Within rev-vdW-DF2, N loss from Ta(CH₃)NCl₂* to give Ta(CH₃)Cl₂* and N* on N-terminated ε-TaN(10-11) (remark: the saddle has no imaginary mode on a rigid slab) is found to have a breaking Ta-N bond distance at the TS of 3.41 angstrom, a Bader charge on the adsorbate in the transition state (net) of -1.20 e and an E_ZPE(TS) − E_ZPE(IS) of -0.01 eV.